When dicobalt hexacarbonyl tert-butylacetylene adsorbed on bare β-Ga2O3(010) (coverage 0.73 per nm², intact) is calculated with r2SCAN+rVV10 (remark: the surface is metastable, as it has a lower form), the maximum change in Co–Co bond length upon adsorption is -0.025 Å.
We ran ωB97X-D3(BJ) on the vapor-phase conversion of WBr5 to W(CH3CH(CH3)O)Br4 by protonolysis with CH3CH(CH3)OH (byproduct HBr) and found that its d(W-Br) for the reacting bond of reactant 1 is 2.39 Å, its Mayer bond order of the reacting W-Br bond in the first reactant is 1.20, its q_Hirshfeld(W) in the first reactant is 0.39 e, its r(H-O) for the reacting bond of reactant 2 is 0.96 Å and its H–O Mayer bond order in the second reactant (reacting bond) is 0.98.
We ran rev-vdW-DF2 on the band of the rock of CH3 bonded to C (mixed with the rock of CH2 bonded to two C; twist of CH2 bonded to two C; one mode per cell) at the reacting site after the step O-H* + Ru(EtCp)(dmpd) → O-Ru(EtCp)* + Hdmpd (dmpd = 2,4-dimethylpentadienyl) on hydroxylated monoclinic HfO2(-111), with 2.3 terminal OH and 2.3 bridging OH per nm² (1.3 nm² cell) (remark: not checked against measurements; the product may have lower forms) and found that its IR band intensity per simulation cell (electric field along the surface normal) is 0.0 km/mol.
We ran DD-PBE0 on HSE06 geometries on gallium incorporated on the aluminum sublattice paired with oxygen incorporated on the nitrogen sublattice (Ga_Al–O_N) in 2H-AlN (charge 0, spin 1/2, about Cs symmetry, nucleus: Ga with 3 N at 1.96 to 1.97 Å, part of the defect and with the most spin) (remark: this charge is never the stable one) and found that its ⁶⁹Ga quadrupolar coupling constant CQ is 17.2 MHz and its spin-up minus spin-down electron count in the atom's Voronoi cell is 0.388 electrons.
When a single Cr adatom at a close-packed step of Ir(100) is calculated with r2SCAN+rVV10 (remark: this method missed its lab check on barriers), the upper-terrace diffusion barrier (hopping) is 0.786 eV, the migration barrier along the step bottom, by hopping is 0.609 eV, the activation energy for step descent via the exchange mechanism, starting at the upper edge is 1.543 eV and the step-edge (Ehrlich–Schwoebel) barrier for interlayer exchange, descent saddle minus terrace saddle is 0.823 eV.
When a single Bi adatom at a close-packed step of Au(100) is calculated with transition-state theory on r2SCAN+rVV10 (remark: this method missed its lab check on barriers; the prefactor is assumed, and may be tenfold off), the rate constant k(25 °C) per path for descent of the step by the exchange mechanism is 0.013 s⁻¹, the rate constant k(100 °C) per path for descent of the step by the exchange mechanism is 8.9 s⁻¹, the rate constant k(250 °C) per path for descent of the step by the exchange mechanism is 15000 s⁻¹ and the rate constant k(400 °C) per path for descent of the step by the exchange mechanism is 920000 s⁻¹.
We ran r2SCAN + T-matrix on phosphorus incorporated on the zinc sublattice (P_Zn) in rhombohedral ZnInGaO4 in R3m (ordered model, charge +3) (remark: not checked against measurements; the defect's scattering is probably a little low; a charged defect's resonance can depend on the cell's size; the real, disordered material conducts heat much less well) and found that its lowest resonance frequency of phonon scattering from scattering phase shifts, sharp and broad resonances alike is 2.4 THz.
When Ga-site Mg near the a-Al2O3/a-InGaZnO4 interface (0.2 Å into the amorphous InGaZnO4 from interface 2, at a site bonded to 5 O, Fermi level at the VBM of amorphous InGaZnO4, against hcp Mg and α-Ga) is calculated with HISS (remark: one site in one model; a hybrid's energy for a metal is a doubtful reference; not checked against measurements), the defect formation energy in charge state +1 is -3.08 eV, the defect formation energy in charge state 0 is -0.56 eV and the defect formation energy in charge state -1 is 1.56 eV.
We ran HSE06 on chromium incorporated on the lanthanum sublattice (Cr_La) in hexagonal La2O3 in P-3m1 (net spin 0 μB at charge +3 and 1 μB at charge +2) (remark: such energies were too low in their lab check) and found that its vertical emission energy for radiative electron capture at charge state +3 is 3.10 eV.
When a Si dangling bond (backed by three Si, a centre of the Pb family) with added OH near the interface of Si2N2O on Si(001) (0.9 Å into the Si from interface 1) is calculated with r²SCAN (remark: one site in one model; the site was built around H, so may be tight; a lower structure may be missing; its depth differs with its charge; not checked against measurements), the passivation energy with atoms taken from or released to O2 and H2 molecules, EF at mid-gap of Si (negative exothermic) is -3.80 eV and the H2O passivation energy E_pass with 1/2 H2 evolved (EF = Ev + Eg/2 of Si, exothermic if negative) is -1.31 eV.
When an O atom (neighbours Zn at 2.01 Å (which has 4 O), In at 2.10 Å (4 O), In at 2.23 Å (5 O), In at 2.28 Å (6 O)) in amorphous In-Ga-Zn oxide (In:Ga:Zn = 2:1:2) (defect-free, quenched sample 6, 1 eV broadening, energy scale calibrated to ZnO's measured peak) is calculated with LAK with a full core hole on r2SCAN geometries (remark: not checked against measurements; a learned potential made the glass), the X-ray absorption cross-section σ at O K-edge peak 1 of 3 is 1.07 Mb, the absolute height of the 2nd of 3 peaks in the oxygen K-edge absorption spectrum is 0.71 Mb and the O K-edge XAS peak height (absolute cross section, 3rd of 3 peaks) is 0.51 Mb.
When a Cl atom (bonded to Mo, and to Rh of the surface; one of 2 alike) of intact adsorbed MoOCl4 on clean (111) surface of rhodium (coverage 1.01 per nm²) is calculated with r2SCAN ΔSCF on r2SCAN+rVV10 geometries (remark: its lab check passed, but had no case like this; at best metastable, as a reacted form is lower), the binding energy of the Cl 2p3/2 photoemission line (zero at the Fermi level, calibrated using one measured line) is 198.23 eV.